First-principles data

1. GeSi$_{5}$ in P2/c, (010) surface, H-terminated 10.9 Å slab: HISS calculated minimum vertical band gap 2.076 eV
2. CaY$_{2}$Se$_{4}$ in Imma, (110) surface, 8.7 Å thick: GGA-PBEsol calculated minimum vertical band gap 1.502 eV
3. In$_{2}$Ga$_{3}$P$_{5}$ in I$\bar{4}$m2, (100) surface, 5.9 Å thick: HSE calculated minimum vertical band gap 1.454 eV; vs measured: Ga0.6In0.4P (alloy, F-43m): band gap 1.85 eV (approximate, 30-35 nm film made by In ion implantation into GaP(111) and annealing)
4. Ba$_{2}$CdP$_{2}$ in Cmc2$_{1}$, (100) surface, 8.9 Å thick: GAM calculated minimum vertical band gap 0.600 eV
5. scheelite-type HfGeO$_{4}$, (101) surface, 13.2 Å thick: DFT-LDA calculated minimum vertical band gap 3.522 eV
6. Sc2InN3 in Cmcm: HSEsol calculated minimum vertical band gap 1.951 eV
7. H$_{3}$OBr in R3m, two-dimensional crystal, 1-layer: rVV10 calculated minimum vertical band gap 5.310 eV
8. MgAgAs-type LuPtSb: HISS calculated minimum vertical band gap 0.810 eV